At the Boltzmann equation in r²SCAN level, Pt6AsS11 (P2/m) (remark: without scattering by electrons) shows a ratio of the largest to the smallest principal lattice thermal conductivity at 300 K calculated with r2SCAN of 162.4, a r2SCAN phonon thermal conductivity κph in the direction of poorest heat conduction at 300 K of 0.53 W/(m K) and a direction-averaged lattice contribution to the thermal conductivity at 300 K from Boltzmann transport theory at the r2SCAN level of 43.91 W/(m K).